{"compound": "LaMnNbO6", "space_group": "P312", "method": "PET-OMat-S (machine-learned potential)", "elastic constant C44 [GPa]": 48.53, "Poisson's ratio (Hill average)": 0.332, "longitudinal speed of sound in a polycrystal [km/s]": 6.263, "transverse speed of sound in a polycrystal [km/s]": 3.144, "elastic Debye temperature [K]": 440.2}
{"compound": "Ti3V3C2N4", "space_group": "P3m1", "method": "MACE-MPA-0 (machine-learned potential)", "elastic constant C44 [GPa]": 172.9, "Poisson's ratio (Hill average)": 0.267, "longitudinal speed of sound in a polycrystal [km/s]": 9.243, "transverse speed of sound in a polycrystal [km/s]": 5.211, "elastic Debye temperature [K]": 823.4}
{"compound": "Al6PAs5", "space_group": "P-4m2", "method": "PET-OMat-S (machine-learned potential)", "elastic constant C44 [GPa]": 52.51, "Poisson's ratio (Hill average)": 0.255, "Vickers hardness (empirical estimate) [GPa]": 6.167, "longitudinal speed of sound in a polycrystal [km/s]": 6.041, "transverse speed of sound in a polycrystal [km/s]": 3.464, "elastic Debye temperature [K]": 402.4}
{"compound": "Sn2HfS3Se3", "space_group": "P3m1", "method": "PET-OMat-S+D3(BJ) (machine-learned potential)", "elastic constant C44 [GPa]": 9.78, "Poisson's ratio (Hill average)": 0.254}
{"compound": "ScPbIO6", "space_group": "P312", "method": "MACE-MPA-0 (machine-learned potential)", "elastic constant C44 [GPa]": 34.29, "Poisson's ratio (Hill average)": 0.302, "longitudinal speed of sound in a polycrystal [km/s]": 4.842, "transverse speed of sound in a polycrystal [km/s]": 2.579, "elastic Debye temperature [K]": 344.8}
{"compound": "BaCe2Se3", "space_group": "P-3m1", "method": "MACE-MPA-0 (machine-learned potential)", "elastic constant C44 [GPa]": 48.19, "Poisson's ratio (Hill average)": 0.254, "longitudinal speed of sound in a polycrystal [km/s]": 3.922, "transverse speed of sound in a polycrystal [km/s]": 2.252, "elastic Debye temperature [K]": 240.9}
{"compound": "Sc3Rh2", "space_group": "P-3m1", "method": "PET-OMat-S (machine-learned potential)", "elastic constant C44 [GPa]": 38.63, "Poisson's ratio (Hill average)": 0.378, "longitudinal speed of sound in a polycrystal [km/s]": 4.922, "transverse speed of sound in a polycrystal [km/s]": 2.178, "elastic Debye temperature [K]": 270.4}
{"compound": "Sc2Ru4ZnGa", "space_group": "P4/mmm", "method": "MACE-MPA-0 (machine-learned potential)", "elastic constant C44 [GPa]": 67.87, "Poisson's ratio (Hill average)": 0.317, "longitudinal speed of sound in a polycrystal [km/s]": 5.155, "transverse speed of sound in a polycrystal [km/s]": 2.670, "elastic Debye temperature [K]": 358.9}
{"compound": "MgCdZn2Te4", "space_group": "R3m", "method": "MACE-MPA-0 (machine-learned potential)", "elastic constant C44 [GPa]": 13.02, "Poisson's ratio (Hill average)": 0.325, "longitudinal speed of sound in a polycrystal [km/s]": 3.490, "transverse speed of sound in a polycrystal [km/s]": 1.778, "elastic Debye temperature [K]": 185.4}
{"compound": "Cd2Zn4Se3Te3", "space_group": "P3m1", "method": "PET-OMAD-S (machine-learned potential)", "elastic constant C44 [GPa]": 14.18, "Poisson's ratio (Hill average)": 0.339, "longitudinal speed of sound in a polycrystal [km/s]": 3.624, "transverse speed of sound in a polycrystal [km/s]": 1.788, "elastic Debye temperature [K]": 199.0}
{"compound": "Mo3Nb3Pt2", "space_group": "R32", "method": "SevenNet-0 (machine-learned potential)", "elastic constant C44 [GPa]": 58.41, "Poisson's ratio (Hill average)": 0.415, "longitudinal speed of sound in a polycrystal [km/s]": 4.902, "transverse speed of sound in a polycrystal [km/s]": 1.867, "elastic Debye temperature [K]": 246.6}
{"compound": "VMo3N4", "space_group": "P-3m1", "method": "MACE-MPA-0 (machine-learned potential)", "elastic constant C44 [GPa]": 182.6, "Poisson's ratio (Hill average)": 0.299, "longitudinal speed of sound in a polycrystal [km/s]": 8.832, "transverse speed of sound in a polycrystal [km/s]": 4.726, "elastic Debye temperature [K]": 736.2}
{"compound": "NiTiAl2", "space_group": "P3m1", "method": "SevenNet-l3i5 (machine-learned potential)", "elastic constant C44 [GPa]": 35.89, "Poisson's ratio (Hill average)": 0.438, "longitudinal speed of sound in a polycrystal [km/s]": 5.434, "transverse speed of sound in a polycrystal [km/s]": 1.800, "elastic Debye temperature [K]": 248.6}
{"compound": "AgHg2InSe4", "space_group": "I-42m", "method": "PBEsol", "elastic constant C44 [GPa]": 21.18, "Poisson's ratio (Hill average)": 0.376, "longitudinal speed of sound in a polycrystal [km/s]": 3.216, "transverse speed of sound in a polycrystal [km/s]": 1.436, "elastic Debye temperature [K]": 158.7}
{"compound": "BaSrS2O8", "space_group": "P-3m1", "method": "MACE-MPA-0 (machine-learned potential)", "elastic constant C44 [GPa]": 26.75, "Poisson's ratio (Hill average)": 0.318, "longitudinal speed of sound in a polycrystal [km/s]": 4.817, "transverse speed of sound in a polycrystal [km/s]": 2.486, "elastic Debye temperature [K]": 318.1}
{"compound": "HfZr3Pt2N2", "space_group": "P3m1", "method": "MACE-MPA-0 (machine-learned potential)", "elastic constant C44 [GPa]": 61.27, "Poisson's ratio (Hill average)": 0.349, "longitudinal speed of sound in a polycrystal [km/s]": 4.472, "transverse speed of sound in a polycrystal [km/s]": 2.154, "elastic Debye temperature [K]": 287.4}
{"compound": "Cd3Cu", "space_group": "P4/mmm", "method": "PET-OMAD-S (machine-learned potential)", "elastic constant C44 [GPa]": 19.12, "Poisson's ratio (Hill average)": 0.352, "longitudinal speed of sound in a polycrystal [km/s]": 3.394, "transverse speed of sound in a polycrystal [km/s]": 1.620, "elastic Debye temperature [K]": 207.3}
{"compound": "LuHfZr2N", "space_group": "P4/mmm", "method": "PET-MAD-S 1.6 (machine-learned potential)", "elastic constant C44 [GPa]": 72.59, "Poisson's ratio (Hill average)": 0.288, "longitudinal speed of sound in a polycrystal [km/s]": 4.548, "transverse speed of sound in a polycrystal [km/s]": 2.484, "elastic Debye temperature [K]": 307.3}
{"compound": "Hf4PtCu", "space_group": "P4/mmm", "method": "SevenNet-0 (machine-learned potential)", "elastic constant C44 [GPa]": 26.79, "Poisson's ratio (Hill average)": 0.412, "longitudinal speed of sound in a polycrystal [km/s]": 3.507, "transverse speed of sound in a polycrystal [km/s]": 1.354, "elastic Debye temperature [K]": 170.2}
{"compound": "MnCoZn4", "space_group": "P4/mmm", "method": "SevenNet-l3i5 (machine-learned potential)", "remark": "doubtful: it relaxed to a cell whose proportions differ from the given one's by over 8%", "elastic constant C44 [GPa]": 9.60, "Poisson's ratio (Hill average)": 0.420, "longitudinal speed of sound in a polycrystal [km/s]": 4.022, "transverse speed of sound in a polycrystal [km/s]": 1.493, "elastic Debye temperature [K]": 211.2}
{"compound": "Sr3Lu2Ag2O5Se2", "space_group": "I4/mmm", "method": "SevenNet-l3i5 (machine-learned potential)", "elastic constant C44 [GPa]": 27.73, "Poisson's ratio (Hill average)": 0.308, "longitudinal speed of sound in a polycrystal [km/s]": 4.228, "transverse speed of sound in a polycrystal [km/s]": 2.225, "elastic Debye temperature [K]": 279.8}
{"compound": "Sn3Ge8C", "space_group": "P3m1", "method": "MACE-MPA-0 (machine-learned potential)", "elastic constant C44 [GPa]": 21.57, "Poisson's ratio (Hill average)": 0.311, "Vickers hardness (empirical estimate) [GPa]": 3.707, "longitudinal speed of sound in a polycrystal [km/s]": 4.077, "transverse speed of sound in a polycrystal [km/s]": 2.137, "elastic Debye temperature [K]": 245.2}
{"compound": "Co2MoSi3", "space_group": "P-4m2", "method": "HSE06", "elastic constant C44 [GPa]": 104.6, "Poisson's ratio (Hill average)": 0.277, "longitudinal speed of sound in a polycrystal [km/s]": 7.685, "transverse speed of sound in a polycrystal [km/s]": 4.271, "elastic Debye temperature [K]": 599.9}
{"compound": "YScCO", "space_group": "P63mc", "method": "MACE-MPA-0+D3(BJ) (machine-learned potential)", "elastic constant C44 [GPa]": 43.53, "Poisson's ratio (Hill average)": 0.326, "longitudinal speed of sound in a polycrystal [km/s]": 6.868, "transverse speed of sound in a polycrystal [km/s]": 3.487, "elastic Debye temperature [K]": 469.1}
{"compound": "Ga4AlSb4As", "space_group": "I-4m2", "method": "MACE-MPA-0 (machine-learned potential)", "elastic constant C44 [GPa]": 36.68, "Poisson's ratio (Hill average)": 0.280, "Vickers hardness (empirical estimate) [GPa]": 3.967, "longitudinal speed of sound in a polycrystal [km/s]": 4.130, "transverse speed of sound in a polycrystal [km/s]": 2.283, "elastic Debye temperature [K]": 247.7}
{"compound": "SrIn2H2", "space_group": "P-3m1", "method": "PET-OMat-S (machine-learned potential)", "elastic constant C44 [GPa]": 22.55, "Poisson's ratio (Hill average)": 0.229, "longitudinal speed of sound in a polycrystal [km/s]": 3.475, "transverse speed of sound in a polycrystal [km/s]": 2.061, "elastic Debye temperature [K]": 251.1}
{"compound": "TaNb2Si2C5", "space_group": "P3m1", "method": "SevenNet-0 (machine-learned potential)", "elastic constant C44 [GPa]": 41.14, "Poisson's ratio (Hill average)": 0.372, "longitudinal speed of sound in a polycrystal [km/s]": 6.888, "transverse speed of sound in a polycrystal [km/s]": 3.113, "elastic Debye temperature [K]": 447.7}
{"compound": "SrZnGaN", "space_group": "P4/nmm", "method": "PET-MAD-S 1.6 (machine-learned potential)", "elastic constant C44 [GPa]": 37.30, "Poisson's ratio (Hill average)": 0.286, "longitudinal speed of sound in a polycrystal [km/s]": 4.689, "transverse speed of sound in a polycrystal [km/s]": 2.569, "elastic Debye temperature [K]": 324.6}
{"compound": "Co2AgAl", "space_group": "P3m1", "method": "EAM (force field)", "elastic constant C44 [GPa]": 41.45, "Poisson's ratio (Hill average)": 0.344, "longitudinal speed of sound in a polycrystal [km/s]": 5.049, "transverse speed of sound in a polycrystal [km/s]": 2.462, "elastic Debye temperature [K]": 341.5}
{"compound": "MgPtCuIn", "space_group": "F-43m", "method": "HSE06", "elastic constant C44 [GPa]": 70.68, "Poisson's ratio (Hill average)": 0.364}
{"compound": "ZrWIr6", "space_group": "P-6m2", "method": "PET-OMat-S (machine-learned potential)", "elastic constant C44 [GPa]": 145.4, "Poisson's ratio (Hill average)": 0.261, "longitudinal speed of sound in a polycrystal [km/s]": 5.192, "transverse speed of sound in a polycrystal [km/s]": 2.953, "elastic Debye temperature [K]": 394.4}
{"compound": "Ti2Pt2GeSi", "space_group": "P-4m2", "method": "PET-OMAD-S (machine-learned potential)", "elastic constant C44 [GPa]": 82.46, "Poisson's ratio (Hill average)": 0.327, "longitudinal speed of sound in a polycrystal [km/s]": 5.099, "transverse speed of sound in a polycrystal [km/s]": 2.586, "elastic Debye temperature [K]": 336.1}